DFT results

* 4H-Ge (P63/mmc), As substituting for Ge (site 1 of 2), 1 in 32: DFT-PBE (remark: doubtful) substitution energy 0.3 eV
* W₂MoSi₆(0 0 1) slab (No. 21), 6.6 Å thick film: DFT-PBEsol work function 4.4 eV